Calculated properties

LaPd4Zn8 in C2/m, Ni substituting for Zn (14-fold site), 1 in 16; r2SCAN; density of electronic states g(E) within roughly 0.4 eV on either side of the Fermi level 0.424 states/eV per atom
rhombohedral Ti2AlC in R3m, No. 160, neutral antisite aluminum on the titanium sublattice (site 1 of 2), 64 atoms/cell; optB88-vdW; density of electronic states g(E) within roughly 0.4 eV on either side of the Fermi level 0.465 states/eV per atom
Ni3CuAl4 in Pmmm; r2SCAN-L; density of electronic states g(E) within roughly 0.4 eV on either side of the Fermi level 0.340 states/eV per atom
tetragonal BaPt2Cd4 in P42/mnm, No. 136, zinc-for-cadmium substitution, 1-in-16 replacement; r2SCAN; density of electronic states g(E) within roughly 0.4 eV on either side of the Fermi level 0.349 states/eV per atom
tetragonal Ba2Zn3In4Sn in P-4m2, No. 115; rMS-RPBEl; density of electronic states g(E) within roughly 0.4 eV on either side of the Fermi level 0.383 states/eV per atom
YNi2Ga in P63/mmc; OFR2; density of electronic states g(E) within roughly 0.4 eV on either side of the Fermi level 0.611 states/eV per atom
monoclinic titanium disilicide in C2/c, No. 15, molybdenum-for-silicon substitution (12-fold site), 1-in-20 replacement; PBEsol; density of electronic states g(E) within roughly 0.4 eV on either side of the Fermi level 0.383 states/eV per atom
trigonal InAuCuBi in P3m1, No. 156, neutral gold monovacancy, 36 atoms/cell; PBEsol; density of electronic states g(E) within roughly 0.4 eV on either side of the Fermi level 0.382 states/eV per atom
CsCl-type TiRu, gold-for-titanium substitution, 1-in-16 replacement; r2SCAN; density of electronic states g(E) within roughly 0.4 eV on either side of the Fermi level 0.349 states/eV per atom
tetragonal Nb5B2P in I4/mcm, No. 140, selenium-for-phosphorus substitution, doped with 25% selenium; vdW-DF-cx; density of electronic states g(E) within roughly 0.4 eV on either side of the Fermi level 0.315 states/eV per atom
Sc3FeC3 in Cmcm, neutral Sc vacancy (site 2 of 2), 28-atom cell; r2SCAN; density of electronic states g(E) within roughly 0.4 eV on either side of the Fermi level 0.432 states/eV per atom; spin polarisation near the Fermi level 10.00 %; total spin moment ms of the cell 5.348 μ_B; largest local spin magnetic moment μ_spin 1.105 μ_B
tetragonal Ru2CoCu2Al5 in P4mm, No. 99; r2SCAN; density of electronic states g(E) within roughly 0.4 eV on either side of the Fermi level 0.385 states/eV per atom; spin polarisation near the Fermi level 0.41 %; largest local spin magnetic moment μ_spin 0.673 μ_B
tetragonal Ta2CuAl5 in P4/mmm, No. 123, neutral aluminum monovacancy (next to 6 Al, 2 Cu and 4 Ta), 32 atoms/cell; r2SCAN; density of electronic states g(E) within roughly 0.4 eV on either side of the Fermi level 0.461 states/eV per atom
A15 V3Al, germanium-for-aluminum substitution, doped with 25% germanium; r2SCAN; density of electronic states g(E) within roughly 0.4 eV on either side of the Fermi level 1.206 states/eV per atom; spin polarisation near the Fermi level -16.40 %; total spin moment ms of the cell 5.985 μ_B; largest local spin magnetic moment μ_spin 0.391 μ_B
monoclinic ordered TiS1.5Se0.5 in Pm, No. 6; mBEEF; density of electronic states g(E) within roughly 0.4 eV on either side of the Fermi level 0.173 states/eV per atom
tetragonal Be7FeCu8 in I4/mmm, No. 139, small pair separation; HISS; density of electronic states g(E) within roughly 0.4 eV on either side of the Fermi level 0.212 states/eV per atom; spin polarisation near the Fermi level -8.16 %; total spin moment ms of the cell 6.106 μ_B; largest local spin magnetic moment μ_spin 3.156 μ_B
rhombohedral Co3Zn2Ge2 in R-3m, No. 166; r2SCAN; density of electronic states g(E) within roughly 0.4 eV on either side of the Fermi level 0.643 states/eV per atom
HfPd6Ag in P4/mmm, Au substituting for Pd (next to 4 Ag and 8 Pd), 1 in 24; OFR2; density of electronic states g(E) within roughly 0.4 eV on either side of the Fermi level 0.744 states/eV per atom
orthorhombic Ti11SbAl4C8 in Aem2, No. 39, distant dopant pair; r2SCAN-L; density of electronic states g(E) within roughly 0.4 eV on either side of the Fermi level 0.358 states/eV per atom
hexagonal Au5Ag in P-6m2, No. 187, gallium-for-gold substitution (site 3 of 3), doped with 20% gallium; WC; density of electronic states g(E) within roughly 0.4 eV on either side of the Fermi level 0.270 states/eV per atom
monoclinic Fe6CoGe in C2/m, No. 12; PBEsol; density of electronic states g(E) within roughly 0.4 eV on either side of the Fermi level 0.825 states/eV per atom; spin polarisation near the Fermi level -21.20 %; largest local spin magnetic moment μ_spin 2.417 μ_B
CaF2-type cobalt disilicide, niobium-for-silicon substitution, 1-in-16 replacement; vdW-DF3-opt2; density of electronic states g(E) within roughly 0.4 eV on either side of the Fermi level 0.390 states/eV per atom
triclinic NbNi2Te2Se in P-1, No. 2; HSE03; density of electronic states g(E) within roughly 0.4 eV on either side of the Fermi level 0.344 states/eV per atom
cubic Fe11Si5 in Pm-3m, No. 221; HSE06; density of electronic states g(E) within roughly 0.4 eV on either side of the Fermi level 0.425 states/eV per atom; spin polarisation near the Fermi level -40.19 %; largest local spin magnetic moment μ_spin 2.944 μ_B